Simulation summary

hcp Ru in P63/mmc, -0.5% biaxial strain in the (0001) plane; PET-OMat-S (machine-learned potential) (remark: without LO-TO splitting); highest phonon wavenumber at q = 0 (without LO–TO splitting): 247 1/cm
HfVO4 in P4/mmm; LDA; DOS within ~0.2 eV of E_F: 0.425 states/eV per atom; spin polarisation near the Fermi level: 100 %; maximum site-projected spin moment: 1.048 Bohr magnetons
CdMn4S5 in R-3m, +1.5% biaxial strain in the (0001) plane; MACE-MPA-0 (machine-learned potential); energy difference ΔE with respect to the unstrained lattice: 2.011 meV atom⁻¹; mean in-plane normal stress in the tension-positive convention: 1.211 GPa
LaScTa2O8 in Cm; PBEsol (remark: doubtful); directional harmonic mean hole mass ⟨1/m_h*⟩⁻¹: 4.314 m0